Relaxed structures from a DFT study of interstitial H near the interface of SiO2 on Ge(001)

They can include metastable forms and reference structures, such as a clean host or a free molecule. Learned potentials proposed many of the starting structures, and made any amorphous part.

A periodic cell (Ge96H5O71Si30, charge -1), relaxed in HSE06:
202
Lattice="11.3532 0 0 0 11.3532 0 -0.0758 -0.4005 28.642" pbc="T T T"
O 10.851 0.007 0.052
O 0.067 5.612 0.41
O 5.608 11.236 0.43
Ge 7.352 7.353 0.478
Ge 9.786 10.016 0.701
Ge 10.236 4.399 0.917
Ge 6.677 1.113 1.101
Ge 3.65 3.681 1.105
Ge 4.567 9.991 1.136
Ge 2.003 1.834 1.162
Ge 1.156 6.757 1.177
Ge 8.375 5.625 2.054
Ge 11.163 8.518 2.202
Ge 0.03 2.735 2.31
Ge 5.792 8.242 2.279
Ge 8.413 11.238 2.312
Ge 5.471 2.737 2.424
Ge 2.877 11.265 2.403
Ge 2.73 5.466 2.485
Ge 7.07 4.177 3.617
Ge 9.804 6.977 3.616
Ge 9.891 1.31 3.669
Ge 4.228 6.973 3.707
Ge 1.321 9.834 3.663
Ge 7.051 9.76 3.756
Ge 4.219 1.268 3.917
Ge 1.308 4.108 3.899
Ge 8.441 2.724 5.073
Ge 5.643 5.542 5.107
Ge 11.218 5.611 5.141
Ge 2.739 8.381 5.081
Ge 8.473 8.361 5.147
Ge 11.282 11.235 5.12
Ge 5.663 11.18 5.216
Ge 2.762 2.692 5.262
Ge 9.822 4.154 6.536
Ge 4.155 9.775 6.548
Ge 1.319 1.27 6.602
Ge 7.072 1.299 6.567
Ge 4.227 4.143 6.576
Ge 1.333 6.988 6.556
Ge 7.027 6.958 6.553
Ge 9.882 9.794 6.553
Ge 5.624 2.701 7.985
Ge 11.254 2.736 7.952
Ge 8.422 5.545 7.987
Ge 2.768 5.554 7.96
Ge 5.585 8.361 7.95
Ge 11.284 8.395 7.999
Ge 2.749 11.198 7.983
Ge 8.465 11.213 7.971
Ge 4.181 1.268 9.385
Ge 9.865 1.306 9.37
Ge 1.345 4.125 9.383
Ge 7.025 4.124 9.414
Ge 4.182 6.961 9.389
Ge 9.848 6.962 9.409
Ge 1.335 9.813 9.427
Ge 7 9.791 9.359
Ge 11.264 -0.082 10.809
Ge 2.753 2.679 10.802
Ge 8.446 2.684 10.8
Ge 5.589 5.536 10.811
Ge 11.282 5.537 10.812
Ge 2.778 8.389 10.797
Ge 8.403 8.395 10.804
Ge 5.589 11.19 10.8
Ge 7.027 1.245 12.197
Ge 4.187 4.085 12.209
Ge 9.877 4.075 12.219
Ge 1.362 6.985 12.194
Ge 6.983 6.974 12.235
Ge 9.797 9.878 12.189
Ge 1.334 1.288 12.273
Ge 4.165 9.795 12.254
Ge 11.275 8.491 13.505
Ge 5.621 2.635 13.603
Ge 2.775 5.524 13.585
Ge 8.424 5.505 13.561
Ge 2.722 -0.169 13.693
Ge 8.384 -0.124 13.712
Ge 11.267 2.683 13.721
Ge 5.546 8.367 13.694
Ge 9.901 6.983 14.809
Ge 7.046 4.06 14.988
Ge 4.162 1.265 15.056
Ge 1.317 4.209 15.065
Ge 4.108 6.942 15.096
Ge 1.306 9.757 15.128
Ge 6.944 9.774 15.137
Ge 9.825 1.269 15.176
Ge 0.356 6.173 16.202
Ge 3.017 3.005 16.31
Ge 5.448 5.293 16.323
Ge 2.208 7.843 16.349
Ge 8.67 8.457 16.26
Ge 8.755 3.066 16.427
Ge 5.511 -0.134 16.538
Ge 10.978 10.908 16.537
H 9.833 4.14 16.587
O 9.892 9.563 16.846
O 4.19 4.193 16.907
O 6.641 0.941 17.371
O 2.391 2.33 17.837
O 6.437 5.688 17.75
O 10.857 6.056 17.769
O 8.237 7.644 17.755
H 2.501 8.157 17.816
O 4.579 10.429 17.85
O 8.317 2.726 18.119
O 5.678 8.09 18.145
O 11.245 -0.031 18.251
Si 6.909 7.071 18.442
Si 7.018 1.907 18.609
O 1.284 4.537 18.735
O 5.806 2.891 18.981
Si 5.142 9.378 18.952
Si 2.171 3.257 19.133
Si 0.132 5.574 19.169
O 8.922 10.543 19.399
Si 10.523 10.71 19.569
O 3.528 3.849 19.74
O 6.369 9.996 19.773
O 0.767 6.845 19.943
O 11.049 9.227 19.922
O 7.282 1.09 19.968
O 7.244 6.982 20.041
O 4.024 8.873 19.986
Si 5.054 3.678 20.148
O 10.387 4.833 20.073
Si 7.601 10.894 20.246
O 1.491 2.42 20.336
O 5.6 5.156 20.385
O 10.823 0.33 20.825
Si 0.475 8.171 20.817
Si 6.863 5.817 21.107
O 9.536 2.589 21.238
O 8.064 4.754 21.229
Si 9.565 4.202 21.3
O 1.842 8.864 21.336
Si 3.381 8.388 21.378
O 3.35 6.763 21.508
O 5.151 2.968 21.599
O 7.805 10.66 21.82
Si 10.416 1.416 21.938
Si 1.575 2.888 21.889
O 1.644 4.533 21.859
O 11.05 7.695 22.163
Si 2.644 5.67 22.487
O 0.344 2.142 22.603
O 6.431 6.278 22.6
O 4.167 9.088 22.603
O 2.876 2.395 22.686
O 10.309 4.607 22.686
Si 4.233 3.244 22.905
O 9.617 0.661 23.127
Si 8.12 0.065 23.211
O 3.838 4.801 23.154
O 7.127 1.311 23.458
O 1.747 6.552 23.507
Si 0.357 7.386 23.613
O 4.841 0.118 23.652
Si 4.308 9.98 23.95
O 8.326 5.338 24.077
Si 7.038 6.282 24.111
O 5.023 2.703 24.177
Si 9.896 5.094 24.161
Si 5.755 1.276 24.308
O 7.488 7.801 24.37
O 0.59 8.785 24.361
O 7.864 10.358 24.395
O 10.665 6.496 24.475
O 2.852 10.149 24.602
O 5.42 9.312 24.925
Si 7.023 9.162 25.093
O 6.147 5.72 25.346
O 10.214 4.059 25.357
Si 1.625 9.473 25.391
O 6.042 1.074 25.886
O 8.28 2.433 26.112
H 10.072 7.241 26.073
O 2.253 8.311 26.314
O 0.827 10.557 26.287
H 9.731 10.005 26.352
Si 9.219 3.67 26.591
O 7.475 9.059 26.646
Si 6.855 2.116 26.833
Si 6.598 5.065 26.793
O 6.043 3.533 26.918
O 8.228 4.938 26.852
O 9.766 7.53 26.943
Si 9.041 8.966 27.142
O 9.957 3.259 27.949
Si 2.482 8.334 27.912
Si 0.818 10.824 27.899
O 6.142 5.968 28.034
O 1.663 0.824 28.139
O 7.175 1.504 28.271
H 3.933 3.643 28.312
O 3.974 8.791 28.274
O 2.102 6.89 28.477
O 1.494 9.477 28.543

A periodic cell (Ge192H9O142Si60, charge +1), relaxed in HSE06:
403
Lattice="11.3532 11.3532 0 -11.3532 11.3532 0 -0.0758 -0.4005 28.642" pbc="T T T"
O -0.021 5.698 0.368
O -5.736 11.2 0.357
O 5.636 11.215 0.365
O 0.026 17.022 0.412
Ge -1.508 10.105 0.62
Ge 9.814 10.136 0.616
Ge -4.417 6.863 0.798
Ge -4.433 18.249 0.775
Ge -1.073 4.377 0.879
Ge -1.192 15.616 0.945
Ge 3.651 3.683 1.034
Ge 4.507 10.044 1.034
Ge -4.675 12.439 1.038
Ge 6.692 12.463 1.03
Ge 3.669 15.029 1.032
Ge 1.141 6.787 1.126
Ge -6.85 10.028 1.057
Ge -9.357 13.197 1.093
Ge 2.015 13.186 1.083
Ge 1.236 18.247 1.248
Ge -0.182 8.57 2.146
Ge -2.912 5.468 2.153
Ge -2.965 16.855 2.178
Ge -0.225 19.967 2.181
Ge 0.056 2.734 2.296
Ge -5.692 8.325 2.324
Ge 5.645 8.339 2.32
Ge -2.917 11.244 2.257
Ge 8.438 11.277 2.275
Ge 0.071 14.036 2.32
Ge 2.718 5.461 2.412
Ge -8.508 11.287 2.363
Ge 2.85 11.279 2.366
Ge -5.9 14.064 2.358
Ge 5.473 14.076 2.37
Ge 2.765 16.794 2.451
Ge -1.54 7.024 3.577
Ge 1.322 9.83 3.64
Ge -1.539 18.372 3.602
Ge 4.186 6.933 3.707
Ge -4.255 9.763 3.723
Ge 7.095 9.773 3.713
Ge -1.479 12.649 3.666
Ge 9.895 12.685 3.657
Ge -4.344 15.446 3.662
Ge 7.032 15.472 3.655
Ge 4.208 18.303 3.739
Ge 1.329 21.203 3.66
Ge 1.324 4.119 3.872
Ge -7.141 12.617 3.879
Ge 4.217 12.619 3.87
Ge 1.313 15.474 3.88
Ge -0.135 5.622 5.105
Ge -2.873 8.354 5.144
Ge 2.741 8.392 5.077
Ge -0.058 11.234 5.108
Ge 11.287 11.255 5.112
Ge -2.902 14.062 5.098
Ge 8.452 14.071 5.097
Ge -5.726 16.888 5.117
Ge 5.644 16.883 5.129
Ge -0.136 16.972 5.127
Ge -2.889 19.718 5.148
Ge 2.736 19.748 5.091
Ge -5.688 11.174 5.173
Ge 5.665 11.178 5.176
Ge -8.585 14.047 5.237
Ge 2.772 14.042 5.236
Ge -1.518 4.172 6.524
Ge 1.33 6.988 6.535
Ge 7.027 6.952 6.546
Ge -7.178 9.783 6.539
Ge -1.461 9.797 6.539
Ge 4.172 9.779 6.531
Ge -1.525 15.516 6.532
Ge 1.331 18.344 6.548
Ge -1.461 21.156 6.537
Ge 1.332 1.28 6.59
Ge -4.315 6.957 6.552
Ge -4.289 12.63 6.557
Ge 1.328 12.628 6.584
Ge 7.068 12.636 6.553
Ge -7.137 15.483 6.576
Ge 4.218 15.485 6.576
Ge -0.089 2.745 7.943
Ge -5.757 8.363 7.947
Ge 5.593 8.365 7.945
Ge -0.086 14.092 7.944
Ge -2.917 5.548 7.989
Ge 2.766 5.558 7.952
Ge -0.06 8.396 7.992
Ge -8.592 11.204 7.974
Ge -2.882 11.209 7.966
Ge 2.763 11.202 7.97
Ge 8.468 11.212 7.966
Ge 5.631 14.049 7.981
Ge -5.722 14.051 7.981
Ge -2.923 16.903 7.988
Ge 2.768 16.908 7.958
Ge -0.066 19.754 7.996
Ge 1.353 4.127 9.376
Ge -1.493 6.968 9.406
Ge 4.188 6.961 9.377
Ge -4.343 9.792 9.356
Ge 1.35 9.815 9.415
Ge 7.009 9.791 9.355
Ge -7.162 12.622 9.382
Ge 4.19 12.62 9.38
Ge -1.481 12.661 9.357
Ge 9.873 12.663 9.354
Ge -4.319 15.475 9.409
Ge 1.353 15.478 9.378
Ge 7.035 15.476 9.407
Ge -1.497 18.321 9.406
Ge 4.191 18.314 9.38
Ge 1.349 21.169 9.418
Ge -0.081 -0.078 10.8
Ge 2.767 2.686 10.8
Ge -0.055 5.541 10.809
Ge 5.598 5.54 10.807
Ge -8.564 8.388 10.794
Ge -2.938 8.398 10.805
Ge 2.79 8.389 10.793
Ge 8.412 8.399 10.805
Ge -5.75 11.194 10.801
Ge 5.602 11.193 10.801
Ge -0.079 11.273 10.801
Ge -2.893 14.038 10.799
Ge 2.768 14.037 10.801
Ge 8.459 14.038 10.798
Ge -0.057 16.894 10.809
Ge 5.599 16.891 10.807
Ge -1.46 4.079 12.212
Ge 4.202 4.09 12.209
Ge -4.361 6.98 12.234
Ge 1.378 6.982 12.191
Ge 6.99 6.98 12.235
Ge -7.172 9.795 12.247
Ge 4.181 9.794 12.248
Ge -1.544 9.881 12.183
Ge 9.808 9.882 12.182
Ge -4.312 12.603 12.194
Ge 7.041 12.602 12.193
Ge -1.46 15.432 12.213
Ge 4.203 15.442 12.209
Ge 1.378 18.335 12.191
Ge 1.347 1.293 12.262
Ge 1.346 12.644 12.263
Ge -0.067 8.486 13.498
Ge -0.067 19.841 13.496
Ge -2.914 5.504 13.557
Ge 2.792 5.527 13.59
Ge -5.716 13.992 13.609
Ge 5.638 13.991 13.609
Ge -2.916 16.858 13.556
Ge 2.793 16.88 13.589
Ge -0.072 2.685 13.717
Ge -5.788 8.381 13.703
Ge 5.564 8.38 13.705
Ge -8.613 11.189 13.682
Ge -2.956 11.231 13.709
Ge 2.74 11.188 13.684
Ge 8.395 11.23 13.71
Ge -0.072 14.038 13.717
Ge -1.438 6.979 14.806
Ge -1.438 18.333 14.803
Ge -4.281 4.063 14.993
Ge -7.181 12.622 15.047
Ge 4.173 12.62 15.047
Ge -4.282 15.417 14.992
Ge 1.324 4.215 15.065
Ge 4.127 6.947 15.099
Ge -4.387 9.787 15.146
Ge 1.329 9.75 15.107
Ge 6.965 9.786 15.148
Ge 1.325 15.568 15.063
Ge 4.129 18.3 15.097
Ge 1.329 21.105 15.106
Ge -1.513 1.268 15.16
Ge -1.512 12.621 15.162
Ge 0.365 6.176 16.209
Ge 0.367 17.53 16.203
Ge 3.032 3.006 16.309
Ge 5.475 5.301 16.332
Ge 2.227 7.851 16.348
Ge -2.663 8.454 16.265
Ge 3.034 14.36 16.306
Ge 5.477 16.655 16.333
Ge 2.229 19.205 16.344
Ge -2.662 19.807 16.263
Ge -2.565 3.065 16.422
Ge -2.566 14.42 16.421
Ge -0.351 10.902 16.512
Ge 11.001 10.903 16.512
Ge -5.819 11.25 16.541
Ge 5.532 11.248 16.544
H -1.477 4.134 16.563
H -1.479 15.491 16.558
O -1.44 9.564 16.838
O -1.439 20.917 16.838
O 4.224 4.183 16.878
O 4.224 15.537 16.875
O -4.726 12.362 17.368
O 6.626 12.357 17.37
O -3.098 7.629 17.75
O -3.095 18.979 17.747
O 2.429 2.343 17.843
O -4.923 5.691 17.783
O -0.491 6.041 17.766
H 2.525 8.185 17.808
O -6.748 10.445 17.838
O 4.602 10.444 17.841
O 2.432 13.697 17.841
O -4.923 17.044 17.782
O -0.488 17.398 17.761
H 2.526 19.537 17.805
O -2.989 2.727 18.112
O -5.648 8.106 18.135
O 5.708 8.108 18.129
O -2.99 14.086 18.111
O -0.067 -0.014 18.21
O -0.062 11.336 18.21
Si 6.925 7.08 18.45
Si -4.429 7.079 18.454
Si -4.308 13.302 18.616
Si 7.045 13.299 18.618
O 1.256 4.503 18.758
O 1.256 15.855 18.755
Si -6.178 9.397 18.94
Si 5.174 9.394 18.94
O -5.474 14.329 19.007
O 5.879 14.328 19.005
Si 2.222 3.277 19.14
Si 2.226 14.633 19.137
Si 0.145 5.588 19.175
Si 0.146 16.943 19.169
O -2.391 10.584 19.356
O 8.96 10.581 19.357
Si -0.79 10.742 19.535
Si 10.561 10.743 19.535
O 3.575 3.953 19.664
O -4.939 10.012 19.744
O 6.412 10.009 19.745
O 3.577 15.313 19.659
O 0.819 6.877 19.885
O -0.269 9.262 19.903
O 0.82 18.23 19.884
O -0.268 20.616 19.898
O -7.291 8.902 19.981
O 4.064 8.889 19.98
O -4.05 12.461 19.962
O 7.301 12.458 19.964
O -0.959 4.914 20.122
O -4.089 7.011 20.054
O -0.963 16.271 20.113
O -4.09 18.365 20.05
Si -3.709 10.911 20.215
Si 7.642 10.908 20.217
Si -6.279 15.093 20.153
Si 5.075 15.094 20.15
O 1.639 2.409 20.37
O 1.643 13.765 20.368
O -5.739 16.557 20.48
O 5.618 16.554 20.484
O -0.491 0.387 20.769
Si 0.512 8.189 20.779
O -0.489 11.745 20.765
Si 0.513 19.544 20.773
O -1.791 2.636 21.225
Si -4.458 5.878 21.16
O -1.792 13.992 21.221
Si -4.462 17.233 21.153
Si -1.769 4.248 21.337
O -3.27 4.803 21.294
O 1.873 8.882 21.315
Si -1.772 15.603 21.325
O -3.274 16.159 21.293
O 1.872 20.235 21.317
Si -7.941 8.408 21.364
Si 3.41 8.404 21.365
O 3.385 6.782 21.502
O 3.387 18.139 21.496
O -6.255 14.325 21.577
O 5.092 14.321 21.572
O 7.868 10.646 21.787
O -3.485 10.653 21.785
O 1.697 15.909 21.849
Si -0.899 1.457 21.898
Si 1.633 2.906 21.914
O 1.698 4.551 21.855
Si -0.898 12.814 21.893
Si 1.633 14.264 21.91
O -0.276 7.68 22.107
O -0.276 19.035 22.102
Si 2.683 5.697 22.49
Si 2.687 17.053 22.481
O 0.372 2.175 22.581
O 6.497 6.394 22.649
O -7.157 9.095 22.602
O 4.195 9.097 22.599
O 0.369 13.54 22.577
O -1.037 4.615 22.738
O -4.856 6.391 22.654
O -1.04 15.978 22.727
O -8.467 13.789 22.8
O 2.882 13.796 22.803
Si -7.097 14.631 22.925
Si 4.256 14.633 22.922
O -1.671 12.035 23.082
O 9.679 12.029 23.084
O 3.883 4.841 23.173
Si -3.156 11.423 23.163
Si 8.193 11.421 23.164
O 3.883 16.196 23.168
O -4.16 12.665 23.404
O 7.186 12.659 23.396
O 1.776 6.581 23.498
O 1.779 17.934 23.494
Si 0.376 7.409 23.568
O -6.479 11.51 23.562
O 4.865 11.515 23.56
Si 0.384 18.768 23.559
Si -6.988 10.023 23.913
Si 4.352 10.028 23.91
Si -1.43 5.163 24.197
O -3.015 5.365 24.158
Si -4.287 6.327 24.177
O 0.63 8.85 24.239
Si -5.54 12.638 24.229
Si 5.808 12.639 24.227
O -6.235 14.086 24.155
O 5.117 14.09 24.151
Si -1.432 16.532 24.179
O -3.015 16.728 24.159
Si -4.295 17.685 24.172
O 0.639 20.206 24.234
O -3.37 10.374 24.367
O 7.976 10.372 24.37
O -0.659 6.555 24.458
O -0.649 17.914 24.457
O -3.819 7.814 24.556
O 7.521 7.816 24.563
O -8.43 10.2 24.606
O 2.908 10.206 24.595
O -5.852 9.406 24.898
O 5.488 9.41 24.897
Si -4.253 9.254 25.119
Si 7.084 9.258 25.119
Si -9.71 9.519 25.288
Si 1.636 9.518 25.291
O -1.123 4.15 25.423
O -5.217 5.734 25.388
O -1.122 15.521 25.416
O -5.221 17.079 25.379
O -5.245 12.368 25.806
O 6.099 12.373 25.803
O -3.034 13.791 26.097
O 8.301 13.809 26.066
O 2.219 8.344 26.239
O -10.544 10.587 26.181
O 0.803 10.591 26.182
O 2.216 19.688 26.238
Si -2.148 3.697 26.59
H -1.738 7.874 26.629
Si -2.157 15.059 26.569
H -1.711 19.291 26.617
O -3.842 9.3 26.694
O 7.493 9.298 26.697
Si -4.813 4.986 26.786
Si -4.472 13.409 26.768
Si 6.881 13.42 26.756
O -5.332 14.796 26.846
Si -4.825 16.336 26.779
O -3.185 4.92 26.944
O 6.014 14.803 26.851
O -3.192 16.268 26.939
Si -2.709 8.505 27.546
Si 8.642 8.518 27.538
Si 2.442 8.363 27.828
Si -10.545 10.872 27.776
Si 0.813 10.869 27.778
Si 2.421 19.713 27.826
O -1.415 3.238 27.945
O -1.33 14.685 27.911
O -5.411 5.758 28.088
O 5.937 5.758 28.079
O -9.687 12.206 28.065
O 1.661 12.218 28.055
H 0.194 16.48 28.127
H 3.927 3.63 28.237
O 3.947 8.791 28.206
O -4.146 12.829 28.224
O 7.208 12.826 28.206
H 3.927 15.009 28.239
O -7.432 8.732 28.252
O 2.051 6.926 28.406
O 1.959 18.267 28.377
O -9.894 9.522 28.457
O 1.477 9.531 28.458
O -0.603 11.03 28.536
O 10.739 11.029 28.521
O -3.287 18.768 28.549
O -3.326 7.468 28.599
